With LDA on r2SCAN+rVV10 geometries, we obtain for an m-Hf0.5Zr0.5O2 (-111) slab in vacuum (P21/c, 6 cation layers) (Hf/Zr alternate-plane ordering, clean, 1 Zn-for-Hf substitution and 1 V_O per 44 Å² surface unit cell, dopants in the surface cation plane) (remark: the same calculation in r2SCAN+rVV10 missed its lab check) a segregation energy from the film center, negative if favorable of -1.929 eV per Zn.